Simulation summary

r²SCAN gives HfZrNi2Si4 [Pm] a density of states N(E) averaged over approximately E_F ± 0.2 eV of 0.254 states/eV per atom. r²SCAN gives LaYO3 [P-3m1] (remark: without LO-TO splitting) a maximum zone-center phonon frequency (no LO-TO splitting) of 543 1/cm. GGA-PBE predicts that Cd2SSe [R-3m] has an atomic volume of 22.2 Å³ per atom. PET-OMAD-S (machine-learned potential) gives Pt2In3Ga [P-4m2] (at 4.5 GPa) an atomic volume of 19.8 Å³ per atom. GGA-PBE gives BaMnZn2 [P4/mmm] (spins alternating (001) planes) an atomic volume of 22.0 Å³ per atom. HSEsol gives delafossite CuInO2 (+2.25% biaxial strain in the (11-20) plane) a calculated lowest direct band-gap energy E_dir of 2.321 eV. GGA-PBE predicts that delta-WN [P-6m2] has a lowest optical-branch frequency at the BZ center (negative for an imaginary mode) of 453.0 1/cm. PBE+D3(BJ) predicts that W2Mo2S7Se [Pm] (-1.5% biaxial strain in the (001) plane, other dimensions held) (remark: doubtful: the k-points may have missed a band edge, or a crossing of bands) has a calculated bandgap energy of 0.79 eV.